Computed values

wurtzite-structure Al0.67Sc0.33N with 12.5% cation-site occupancy by silicon and 4.17% charge-compensating metal-site vacancies, zero stress, single Al24Sc16Si6N48 SQS, monodomain state by HSE06 (remark: the same calculation in r2SCAN+rVV10 missed its lab check) -> piezoelectric constant d33 15.4 pm/V, piezoelectric constant d31 -5.3 pm/V, piezoelectric constant d15 -2.7 pm/V, piezoelectric constant d33,f of a clamped film (along c) 9.77 pm/V